DFT results

| crystal | space group | system | theory | remark | result |
|---|---|---|---|---|---|
| W | Im$\bar{3}$m | ledge along [$\bar{1}$11] on the (211)-oriented surface, obtained from the unreconstructed stepped (734) surface with single-layer steps and 15.6 Å terraces | GGA-PBEsol | the same calculation in r2SCAN+rVV10 missed its lab check; not converged with the slab's thickness or the k-mesh | step formation energy E$_{step}$ per unit cell along the step 187 meV; step formation energy β per unit length 68.4 meV/Å |
| TiN | Fm$\bar{3}$m | step B, running along a close-packed row and exposing a triangular microfacet, on the titanium-terminated (111) surface, unreconstructed monolayer-high step on vicinal (221) with 8.6 Å wide terraces, second most favorable edge termination in PBEsol at the midpoint of the chemical potential range, 2-fold Ti as its least coordinated atom, N-deficient by 0.33 atoms per step repeat compared with bulk plus terraces | RPBE on rescaled PBEsol geometries | the same calculation in r2SCAN+rVV10 missed its lab check; the unreconstructed terrace may be unstable against steps | step-edge formation energy per repeat (Δμ at the centre of the window between the elemental limits) 643 meV; step energy per unit length at chemical potentials midway between the pure-element limits 212.5 meV/Å; step energy per repeat unit under Ti-rich conditions (Δμ_Ti = 0 relative to elemental Ti) 132 meV; step energy per repeat unit under N-rich conditions (Δμ_N = 0 relative to elemental N) 1155 meV |